{"compound": "a free-standing (100) film of 6 cation layers cut from monoclinic (P21/c) HfO2", "system": "with 2 HCl taken up on each face per 27 Å² cell", "method": "r2SCAN+rVV10", "remark": "the same calculation in HSE06 missed its lab check; sensitive to the arrangement of H; the k-mesh can miss a band edge", "bulk-referenced ionization potential (average of the two surfaces) [eV]": 8.62}
{"compound": "a free-standing (101) film of 2 cation layers cut from rutile (P42/mnm) GeO2", "system": "bare", "method": "HSE06 on r2SCAN+rVV10 geometries", "remark": "not checked against measurements; the film left that phase as it relaxed, and what it became depends on the search; the k-mesh can miss a band edge", "E_vac − E_VBM averaged over both surfaces [eV]": 9.43, "mean of the top- and bottom-surface EAs [eV]": 4.17, "computed band gap E_g (counting any surface states) [eV]": 5.26}
{"compound": "slab model of the monoclinic ZrO2 (111) surface (P21/c, free-standing, 5 cation layers)", "system": "2×1 cell, bare", "method": "one-shot HSE06 on r2SCAN+rVV10 orbitals and geometries", "remark": "this method missed its lab check; the k-mesh can miss a band edge", "bulk-referenced ionization potential (average of the two surfaces) [eV]": 7.93}
{"compound": "freestanding (001)-oriented Hf0.5Zr0.5O2 thin film 6 cation layers thick, cut from the ferroelectric orthorhombic Pca2_1 phase", "system": "polar axis c, Hf and Zr in alternate planes, with 1 × (OH⁻ added on the positive face and H⁺ added on the negative face) per 26 Å² cell", "method": "r2SCAN+rVV10", "remark": "the same calculation in HSE06 missed its lab check; sensitive to the arrangement of H; the k-mesh can miss a band edge", "bulk-referenced IP on the positive side of the polarization [eV]": 6.84, "ionisation energy I from bulk E_v at the surface with negative bound charge [eV]": 6.71}
{"compound": "freestanding (001)-oriented ZrO2 thin film 6 cation layers thick, cut from the ferroelectric orthorhombic Pca2_1 phase", "system": "polar axis c, 1×2 cell, with 2 × (OH⁻ added on the positive face and H⁺ added on the negative face), doped with 2 Al for Zr and 1 O vacancy per 53 Å² cell, dopants in the middle layers", "method": "r2SCAN+rVV10", "remark": "not checked against measurements; the doped film is only metastable; sensitive to the arrangement of H; the k-mesh can miss a band edge", "ionization potential of the positively poled surface [eV]": 6.89, "ionization energy of the negative polar surface [eV]": 5.70, "depth of the conduction band minimum below the vacuum level of the positive polar face [eV]": 2.93, "electron affinity (negative polarization face) [eV]": 1.74, "computed band gap E_g (counting any surface states) [eV]": 3.96}
{"compound": "a free-standing (001) film of 6 cation layers cut from monoclinic (P21/c) HfO2", "system": "2×1 cell, bare, doped with 2 Y for Hf and 1 O vacancy per 53 Å² cell, dopants in the second cation layer", "method": "r2SCAN+rVV10", "remark": "not checked against measurements; includes a move of the O vacancy to the surface; the k-mesh can miss a band edge", "vacuum level on the side nearer the dopants minus the valence band edge energy [eV]": 6.29, "ionization energy at the surface far from the dopants [eV]": 7.41, "electron affinity of the surface near the dopants [eV]": 2.76, "surface electron affinity on the side of the slab furthest from the dopant atoms [eV]": 3.88, "computed band gap E_g (counting any surface states) [eV]": 3.53}
{"compound": "isolated TiO2(112) slab of 6 cation layers cleaved from bulk anatase (I41/amd)", "system": "with 1 × (3 O replaced by 2 N) on each face per 29 Å² cell", "method": "one-shot HSE06 on r2SCAN+rVV10 orbitals and geometries", "remark": "this method missed its lab check; the k-mesh can miss a band edge", "bulk-referenced ionization potential (average of the two surfaces) [eV]": 7.79}
{"compound": "a free-standing (0001) film of 4 cation layers cut from wurtzite (P63mc) AlN", "system": "2×2 cell, with 3 × (F⁻ added on the positive face and H⁺ added on the negative face) per 33 Å² cell", "method": "HSE06 on r2SCAN+rVV10 geometries", "remark": "not checked against measurements; sensitive to the arrangement of H; the k-mesh can miss a band edge", "ionization potential of the positively poled surface [eV]": 9.87, "ionization energy of the negative polar surface [eV]": 4.85, "depth of the conduction band minimum below the vacuum level of the positive polar face [eV]": 5.82, "electron affinity (negative polarization face) [eV]": 0.79, "computed band gap E_g (counting any surface states) [eV]": 4.05}
{"compound": "freestanding Al2O3 thin film with (100) surfaces and 6 cation layers derived from the bulk θ structure (C2/m)", "system": "indexed on a 11.8 × 2.9 × 5.6 Å cell, at +2% biaxial strain, bare", "method": "one-shot HSE06 on r2SCAN+rVV10 orbitals and geometries", "remark": "this method missed its lab check; the k-mesh can miss a band edge", "bulk-referenced ionization potential (average of the two surfaces) [eV]": 7.80}
{"compound": "substrate-free film of 5 cation layers cut parallel to (10-10) from a wurtzite-type GaN crystal (P63mc)", "system": "bare", "method": "r2SCAN+rVV10", "remark": "not checked against measurements; the k-mesh can miss a band edge", "E_vac − E_VBM averaged over both surfaces [eV]": 5.91, "mean of the top- and bottom-surface EAs [eV]": 3.97, "computed band gap E_g (counting any surface states) [eV]": 1.94}
{"compound": "a free-standing (10-11) film of 6 cation layers cut from hexagonal (P-3m1) La2O3", "system": "indexed on a 3.9 × 3.9 × 6.1 Å cell, bare", "method": "one-shot HSE06 on r2SCAN+rVV10 orbitals and geometries", "remark": "this method missed its lab check; the k-mesh can miss a band edge", "bulk-referenced ionization potential (average of the two surfaces) [eV]": 3.06}
{"compound": "substrate-free film of 8 cation layers cut parallel to (11-20) from a wurtzite-type ZnO crystal (P63mc)", "system": "bare", "method": "r2SCAN+rVV10", "remark": "the same calculation in HSE06 missed its lab check; the k-mesh can miss a band edge", "bulk-referenced ionization potential (average of the two surfaces) [eV]": 6.28}